Simulation summary

Within r2SCAN with hybrid band edges, a-Ca0.9Si0.1O1.1 on GaN (remark: a learned potential made the glass) is found to have a hole barrier of 0.639 eV.
a film of ScB12 (111) [Fm-3m] on V2GaC (0001) [P6_3/mmc] was studied in r2SCAN+rVV10, where its work of separation equals 8.30 J/m², its shortest distance across equals 2.28 Å and its contact potential equals 0.98 eV.
a PtGe2 (010) [Pnnm] contact on BaSrTi2O6 (110) [I4mm] [perovskite (100)] was studied in r2SCAN+rVV10 with HSE06 band edges (remark: this method failed a lab check: a barrier's change between two metals on one substrate), where its electron barrier equals 0.13 eV and its hole barrier equals 3.17 eV.
Within r2SCAN+rVV10, Fe(110) on Ta2C(01−12) (anti-CdI2 structure) is found to have a work of separation of 3.25 J/m², a work of adhesion (at most twice the metal's surface energy) of 3.25 J/m², a contact angle of 82 degrees and a spacing of 1.73 Å.